N5 Ta3 W2 (Amm2, No. 38) | HSE06 | density of states within about 0.4 eV of the Fermi energy: 0.292 states/eV per atom
Rh1 Sn1 Zr1 (P-62c, No. 190), point defect Bi_Sn, 1 in 12 | r2SCAN-L | density of states within about 0.4 eV of the Fermi energy: 0.400 states/eV per atom
Hf3 Ru2 Ta1 (P4/mmm, No. 123), neutral point defect V_Ta, 24-atom cell | r²SCAN | density of states within about 0.4 eV of the Fermi energy: 0.585 states/eV per atom
Ba4ZnAl (P4/mmm), neutral Al-on-Zn antisite, 24-atom cell | r2SCAN+rVV10+SOC | density of states within about 0.4 eV of the Fermi energy: 0.850 states/eV per atom
Ag1 C16 Ti15 (Im-3m, No. 229) | HSE06 | density of states within about 0.4 eV of the Fermi energy: 0.137 states/eV per atom
IrNi7 (Fm-3m), Zn substituting for Ni (next to 2 Ir and 10 Ni), 1 in 28 | r²SCAN | density of states within about 0.4 eV of the Fermi energy: 1.140 states/eV per atom | spin polarization P close to the Fermi level: -55.32 % | net μ_spin per cell: 20.95 μB | largest single-site spin moment (m_max): 0.874 μB
Ag1 Al3 Ni2 (P4/mmm, No. 123), neutral point defect Ni_Ag, 24-atom cell | HSE06 | density of states within about 0.4 eV of the Fermi energy: 0.280 states/eV per atom
C1 Sn3 Zr5 (P63/mcm, No. 193), point defect In_Sn, 1 in 12 | PBEsol | density of states within about 0.4 eV of the Fermi energy: 0.570 states/eV per atom